Computed values

At the DD-r²SCANH level, Se substituting for Br in AcOBr (space group P4/nmm) (6.25% Se) shows a calculated largest energy gap near the Fermi level of 3.293 eV, a calculated energy separation between the highest filled and lowest empty states of 2.598 eV, a total spin moment ms of the cell of 1 Bohr magnetons and a maximum local spin moment of 0.705 Bohr magnetons.

According to SCAN, Ti incorporated on the Al sublattice in tetragonal Ag1 Al1 Te2 (space group I-42d) (25% Ti substitution) has a total spin moment ms of the cell of 1 Bohr magnetons and a maximum local spin moment of 0.991 Bohr magnetons.